Computed values

| compound | symmetry | system | method | remark | result |
|---|---|---|---|---|---|
| cubic NiPdSb (110) | F4̄3m | 6.2 Å thin film | r²SCAN+rVV10 | - | vacuum work function 4.8 eV |
| NaAg2AsO4 | I-42m | - | MACE-MPA-0 (machine-learned potential) | - | atomic volume 16 Å3/atom |
| rhombohedral MoTa₃W₃ | R3m | neutral Mo vacancy, 28-atom host supercell | r²SCAN+SOC | - | electronic density of states near the Fermi level (within about 0.4 eV) 0.731 states/eV per atom |
| chalcopyrite magnesium silicon arsenide | - | Ru atom occupying a Mg lattice site, 1 of 10 replaced | LDA | doubtful: the moment doesn't fit the electron count, so bands are partly filled on this k-mesh | total magnetic moment per cell 1.85 μB; highest spin moment of any atom 0.906 μB |
| trigonal CdMgO₆Zn₄ | P3 | neutral Zn vacancy (site 2 of 2), 36-atom host supercell | HISS | - | computed widest gap in the density of states around EF 1.911 eV; computed E_LUMO − E_HOMO 0.460 eV; total magnetic moment per cell 2 μB; highest spin moment of any atom 0.563 μB |
| tetragonal BeMgSe₂ | I4̄2d | I atom occupying a Se lattice site, 1 of 16 replaced | LDA | - | computed widest gap in the density of states around EF 2.458 eV; computed E_LUMO − E_HOMO 0.000 eV |
| trigonal Ba₃Fe₂O₉Pb | P3̄m1 | - | LAK | - | electronic density of states near the Fermi level (within about 0.4 eV) 0.152 states/eV per atom; spin polarization near EF 45.52 %; highest spin moment of any atom 3.566 μB |
| trirutile Cr₂O₆Te (001) | - | 9.1 Å thin film | HSE06 | - | highest spin moment of any atom 2.584 μB |
| tetragonal CrPt₅ (110) | P4/mmm | 5.7 Å thin film | MS1 | doubtful | vacuum work function 5.5 eV |
| hexagonal CaHgSn | P6₃mc | - | LDA | - | electronic density of states near the Fermi level (within about 0.2 eV) 0.160 states/eV per atom |
| rhombohedral NiSbSn | R3̄m | Bi atom occupying a Sb lattice site, 1 of 8 replaced | PBEsol | - | electronic density of states near the Fermi level (within about 0.4 eV) 0.514 states/eV per atom |
| tetragonal Pd₂VZn | P4/mmm | - | PBEsol | - | elastic stiffness c13 151.6 GPa; elastic stiffness c33 260.6 GPa; elastic stiffness c44 109.1 GPa; ν (Hill average) 0.304; longitudinal sound speed in the polycrystalline material 5.547 km/s; vt (polycrystal) 2.946 km/s |
| Ga6Al2N3As5 | P1 | P substituting for N (site 2 of 3), 1 in 6 | r2SCAN | - | cell length a 3.737 angstrom; lattice constant b 6.491 angstrom; unit-cell parameter c 12.33 angstrom; mean dopant–neighbour distance over the 4 closest atoms 2.359 angstrom; ΔV_atom/V_atom 4.322 % |
| monoclinic Br₆MgSc₂ | C2/m | atomically thin sheet, layer number N = 1 | r2SCAN | doubtful: it includes the strain energy of another functional's geometry | ΔEf -1.8 eV per atom |
| SnZr₈ | - | (110) slab, t_film ≈ 14 Å, surface ∥ parent {100}_cubic | r2SCAN | - | vacuum work function 4.0 eV |
| orthorhombic MgS₂TeZn₂ (100) | Imm2 | 4.0 Å thin film | PBEsol | - | electron affinity (EA) 3.3 eV |